First-principles data

An inhibitor layer of 1,2,4-triazole (bound by triazole → C2H2N3* + ½ H2) on clean Cu(111) surface (surface cell area 1.48 nm²) was studied in rev-vdW-DF2//r2SCAN+rVV10 (remark: r2SCAN+rVV10 missed its lab check on layers' densities and losses), where its reaction energy per added molecule from 4 to 4.7 per nm² equals -0.67 eV, its reaction energy per added molecule from 4.7 to 5.4 per nm² equals -0.12 eV and its reaction energy per added molecule from 5.4 to 6.1 per nm² equals 0.37 eV.